DFT results

Formula, Symmetry, System, Functional, Remark, Result, experimental value
D019 Fe3Sn, "P6_3/mmc, #194", spins antiparallel between neighbouring (0001) planes, PBE, -, ρ_calc 8.624 g/cm³; mean nearest-neighbour (NN) spacing 2.513 Å, -
K4AsI, "I4/mmm, #139", -, PBE, -, ρ_calc 2.171 g/cm³; mean nearest-neighbour (NN) spacing 3.555 Å; lattice constant a 7.858 Å; cell parameter along the c axis 8.875 Å; average K-site bond length (8 nearest neighbors) 3.742 Å, -
CsGeClI2, Pmmm, -, PBE, -, ρ_calc 4.194 g/cm³; mean nearest-neighbour (NN) spacing 3.086 Å; lattice constant a 4.502 Å; length of lattice vector b 5.260 Å; cell parameter along the c axis 8.273 Å; average Ge-site bond length (2 nearest neighbors) 2.630 Å, -
B2 RuNb, -, -, PBE, -, ρ_calc 10.07 g/cm³; mean nearest-neighbour (NN) spacing 2.749 Å; lattice constant a 3.175 Å; average Nb-site bond length (8 nearest neighbors) 2.749 Å, "a = 3.185 Å (β austenite, B2, high-temperature phase)"
intermetallic Ag2CdIn, "Pmm2, #25", -, PBE, -, ρ_calc 9.105 g/cm³; mean nearest-neighbour (NN) spacing 2.988 Å; lattice constant a 3.192 Å; length of lattice vector b 4.821 Å; cell parameter along the c axis 5.250 Å; average In-site bond length (12 nearest neighbors) 3.069 Å, -
Li2BiH5 (lithium bismuth hydride), "I4/m, #87", -, LDA, doubtful: the cell's symmetry or starting geometry may have kept it from a lower structure, ρ_calc 3.531 g/cm³; lattice constant a 6.846 Å; cell parameter along the c axis 4.573 Å, -
TiMo2TaTe8 (titanium molybdenum tantalum telluride), "Pmm2, #25", -, r²SCAN+rVV10, -, ρ_calc 7.571 g/cm³; mean nearest-neighbour (NN) spacing 2.739 Å; lattice constant a 3.618 Å; length of lattice vector b 13.84 Å; cell parameter along the c axis 6.315 Å; average Te-site bond length (3 nearest neighbors) 2.754 Å, -
intermetallic CeGa2, "P6/mmm, #191", -, PBEsol, -, ρ_calc 7.271 g/cm³; mean nearest-neighbour (NN) spacing 2.700 Å; lattice constant a 4.250 Å; average Ce-site bond length (12 nearest neighbors) 3.191 Å, "a = 4.31, c = 4.31 Å (C32)"
Ga4Sb3P, P-43m, -, PBEsol, -, ρ_calc 5.343 g/cm³; mean nearest-neighbour (NN) spacing 2.502 Å; lattice constant a 5.942 Å; average Ga-site bond length (4 nearest neighbors) 2.576 Å, -
CuSe (copper selenide), "F-43m, #216", -, PBE+D3(BJ), -, ρ_calc 5.965 g/cm³; mean nearest-neighbour (NN) spacing 2.344 Å; lattice constant a 5.414 Å; minimum nearest-neighbour distance for Cu 2.344 Å, CuSe (P63/mmc): density 5.99 g/cm³ (298 K)
zinc-blende LiI, "F-43m, #216", -, PBEsol, -, ρ_calc 3.501 g/cm³; mean nearest-neighbour (NN) spacing 2.742 Å; lattice constant a 6.332 Å; average Li-site bond length (4 nearest neighbors) 2.742 Å, LiI (Fm-3m): density 4.06 g/cm³ (activated scintillator)
Mo3RuCo2Si3 (molybdenum ruthenium cobalt silicide), "P3m1, #156", -, PBE, -, ρ_calc 7.238 g/cm³; mean nearest-neighbour (NN) spacing 2.414 Å; lattice constant a 3.969 Å; cell parameter along the c axis 9.937 Å; average Co-site bond length (8 nearest neighbors) 2.441 Å, -
CdZn4O5 (cadmium zinc oxide), "Imm2, #44", -, PBEsol, -, ρ_calc 5.981 g/cm³; mean nearest-neighbour (NN) spacing 1.992 Å; lattice constant a 3.275 Å; length of lattice vector b 16.57 Å; cell parameter along the c axis 4.646 Å; average Cd-site bond length (4 nearest neighbors) 2.186 Å, -
LiBr (lithium bromide), "F-43m, #216", -, PBEsol, -, ρ_calc 2.947 g/cm³; mean nearest-neighbour (NN) spacing 2.514 Å; lattice constant a 5.806 Å; average Li-site bond length (4 nearest neighbors) 2.514 Å, "LiBr (Fm-3m): density 3.47 g/cm³ (single crystal, 298 K)"
GeO2, "P4_12_12, #92", -, LDA, -, ρ_calc 4.213 g/cm³; cell parameter along the c axis 7.073 Å; minimum nearest-neighbour distance for Ge 1.746 Å, "a = 4.99, c = 7.06 Å (α-cristobalite type); GeO2 (tetragonal, P42/mnm): density 6.24 g/cm³"
W3NbSe5Te3, "P3m1, #156", -, rev-vdW-DF2, -, ρ_calc 8.676 g/cm³; mean nearest-neighbour (NN) spacing 2.627 Å; lattice constant a 3.417 Å; cell parameter along the c axis 26.91 Å; average Nb-site bond length (6 nearest neighbors) 2.685 Å, -